When the (100) surface of Cs<sub>2</sub>Se<sub>3</sub> (Cmc2<sub>1</sub>) (8.1 Å thick film) is calculated with PW91 (remark: doubtful: it includes the strain energy of another functional's geometry), the E<sub>surf</sub> is 0.14 J m⁻².

We ran DFT-PBEsol on the (111) surface of CaF2 (Fm-3m) (15.7 Å film) and found that its E<sub>surf</sub> is 0.42 J m⁻². In experiments on it, the surface energy is 0.45 J/m² (fluorite, single crystal, (111) face, cleavage).

We ran PET-OMat-S (machine-learned potential) on the (10-10) surface of RbC<sub>8</sub> (rubidium graphite) (P6/mmm) (17.2 Å thick film) and found that its E<sub>surf</sub> is 2.38 J m⁻².

We ran optB86b-vdW on the (001) surface of CdO (cadmium oxide) (Fm-3m) (9.6 Å thick film) (remark: doubtful: it includes the strain energy of another functional's geometry) and found that its E<sub>surf</sub> is 0.88 J m⁻². Experiment gives CdO (Fm-3m) a mean surface energy of 0.5 J/m² (rough surface enthalpy from heat of dissolution of powder, heat of solution calorimetry).

When the (001) surface of rock salt tantalum carbide (8.9 Å thick film) is calculated with DFT-PBEsol, the E<sub>surf</sub> is 1.88 J m⁻². In experiments on TaC (phase not stated), the mean surface energy is 1.29 J/m² (1373 K).

We ran rSCAN on the (100) surface of ZrSi3O8 (Cmmm) (9.1 Å film) (remark: doubtful: it includes the strain energy of another functional's geometry) and found that its E<sub>surf</sub> is 1.28 J m⁻².

When the (100) surface of TiTaGe<sub>2</sub>Si<sub>2</sub> (C2) (8.5 Å thick film) is calculated with DFT-r2SCAN, the E<sub>surf</sub> is 1.74 J m⁻².

When the (001) surface of MoCrSi<sub>2</sub> (P2<sub>1</sub>) (4.7 Å thick film) is calculated with DFT (LDA) (remark: doubtful: it includes the strain energy of another functional's geometry), the E<sub>surf</sub> is 2.61 J m⁻².

When the (010) surface of Mg<sub>3</sub>Zn<sub>3</sub>SSe<sub>5</sub> (Cm) (18.5 Å thick film) is calculated with PET-MAD-S 1.6 (machine-learned potential), the E<sub>surf</sub> is 0.47 J m⁻².

We ran DFT-r2SCAN on the (110) surface of SnSeS (Imma) (8.1 Å film) and found that its E<sub>surf</sub> is 0.33 J m⁻².

We ran DFT-PBEsol on the (100) surface of Mo2Re (Fmmm) (7.8 Å film) and found that its E<sub>surf</sub> is 3.55 J m⁻².

When the (001) surface of Ni (nickel) (Fm-3m) (6.9 Å thick film) is calculated with DFT-PBEsol, the E<sub>surf</sub> is 2.64 J m⁻². In the lab, Ni (Fm-3m) shows a mean surface energy of 1.94 J/m² (at melting point, in vacuum, zero creep).

We ran MACE-MPA-0 (machine-learned potential) on the (100) surface of TaVN<sub>2</sub> (Imm2) (4.3 Å thick film) and found that its E<sub>surf</sub> is 2.09 J m⁻².

We ran MS2 on the (11-20) surface of GaAl<sub>2</sub>P<sub>3</sub> (P3m1) (3.9 Å thick film) (remark: doubtful: it includes the strain energy of another functional's geometry) and found that its E<sub>surf</sub> is 0.81 J m⁻².

We ran PET-MAD-S 1.6 (machine-learned potential) on the (10-10) surface of C14 ZrAl2 (P63/mmc) (13.7 Å film) and found that its E<sub>surf</sub> is 1.83 J m⁻².

When the (110) surface of TiTaO<sub>4</sub> (I4<sub>1</sub>md) (7.1 Å thick film) is calculated with PET-OMat-S (machine-learned potential), the E<sub>surf</sub> is 0.84 J m⁻².